ordered Ga0.5Al0.5Sb (space group P-4m2), biaxially strained by -1% in the (001) plane | RPBE (remark: without LO-TO splitting) | highest zone-center phonon frequency 317 cm-1
Bi2Te2S (space group R-3m), +3.6% equibiaxial strain in (0001), other strain components zero | PBEsol+D3(BJ) (remark: without LO-TO splitting) | highest zone-center phonon frequency 185 cm-1
Sc5InN6 (space group Cmmm) | SevenNet-l3i5 (machine-learned potential) (remark: without LO-TO splitting) | highest zone-center phonon frequency 592 cm-1
NaZrS2 (space group R3m) | LDA (remark: without LO-TO splitting) | highest zone-center phonon frequency 355 cm-1